First-principles data

According to r²SCAN+U, the (101) surface plane of Nd4Cu2O7 (No. 12) has an E_surf of 0.91 J m⁻².
According to r2SCAN, the (210) surface plane of BaSrHfNbO6 (No. 216) has an E_surf of 1.36 J m⁻².
At the r²SCAN+rVV10 level, the (010) surface plane of Tb5AsSe5 (No. 12) shows an E_surf of 0.70 J m⁻².
At the r2SCAN level, the (210) surface plane of Ca3SnTe4 (No. 123) shows an E_surf of 0.44 J m⁻².
At the r²SCAN+rVV10 level, the (11-1) surface plane of Hg2InBi5 (No. 8) (remark: perhaps lowered by a distortion) shows an E_surf of 0.43 J m⁻².
According to r2SCAN, the (331) surface of Ti2WIn (Fm-3m) has an E_surf of 2.20 J m⁻².
At the r2SCAN level, the (010) surface plane of Hf3CAs (No. 63) shows an E_surf of 1.60 J m⁻².
At the r2SCAN level, the (101) surface plane of Zr2Ir (No. 140) shows an E_surf of 1.87 J m⁻².
At the r2SCAN level, the (010) surface plane of SmZn2 (No. 74) shows an E_surf of 1.27 J m⁻².
According to r2SCAN, the (42-1) surface of Gd2MoO6 (C2/c) has an E_surf of 0.83 J m⁻².
According to r2SCAN, the (02-21) surface plane of Sr2Mg16In (No. 160) has an E_surf of 0.77 J m⁻².
According to r2SCAN, the (001) surface plane of Ca3Al2O6 (No. 139) has an E_surf of 1.01 J m⁻².
According to r2SCAN, the (10-11) surface plane of Th2PbC (No. 194) has an E_surf of 1.12 J m⁻².
According to r2SCAN, the (32-51) surface of Li6Mg (R-3) has an E_surf of 0.57 J m⁻².
At the r²SCAN+rVV10 level, the (001) surface plane of BiSc2O2 (No. 139) shows an E_surf of 1.02 J m⁻².
At the r2SCAN level, the (100) surface of Ti4CN (P21/c) shows an E_surf of 2.81 J m⁻².
At the PBEsol level, the (111) surface plane of LaAu3In4 (No. 123) shows an E_surf of 0.83 J m⁻².
At the r2SCAN level, the (100) surface of Sc5Ga2Sb2 (Cmce) shows an E_surf of 0.72 J m⁻².
At the r2SCAN level, the (331) surface plane of Co2RuAl (No. 225) shows an E_surf of 2.53 J m⁻².
At the r²SCAN+rVV10 level, the (120) surface plane of C3O6N8 (No. 18) shows an E_surf of 0.17 J m⁻².
According to r2SCAN, the (12-1) surface plane of Gd5Te7 (No. 2) has an E_surf of 0.42 J m⁻².
According to r2SCAN, the (01-12) surface plane of HfIn (No. 166) has an E_surf of 0.94 J m⁻².
At the r²SCAN+rVV10 level, the (001) surface plane of Fe5Al6 (No. 71) shows an E_surf of 2.07 J m⁻².
According to r²SCAN+rVV10, the (11-1) surface plane of Cu2CdSnTe2Se2 (No. 5) (remark: may be polar) has an E_surf of 0.52 J m⁻².
According to r2SCAN, the (112) surface of Ta2Ga3Al3 (P-4m2) has an E_surf of 1.61 J m⁻².
At the r²SCAN+rVV10 level, the (116) surface plane of Cd2GeSiAs4 (No. 82) shows an E_surf of 0.82 J m⁻².
At the r2SCAN level, the (112) surface plane of Ga2SnTe (No. 115) shows an E_surf of 0.47 J m⁻².
At the r2SCAN level, the (10-12) surface plane of Zn2Zr3O8 (No. 186) shows an E_surf of 1.18 J m⁻².
At the r2SCAN level, the (001) surface of ZrTaC2 (I41/amd) shows an E_surf of 1.66 J m⁻².
According to r2SCAN, the (11-24) surface of KZnSb (P63/mmc) has an E_surf of 0.41 J m⁻².
According to r2SCAN, the (11-22) surface plane of Co2CuGe2 (No. 187) (remark: perhaps lowered by a distortion) has an E_surf of 1.02 J m⁻².
According to r²SCAN+rVV10, the (2-1-11) surface plane of Hg3AsF6 (No. 162) has an E_surf of 0.38 J m⁻².